DFT results

Sn3STe2 (I4/mmm) by rSCAN => volume 29.8 Å³ per atom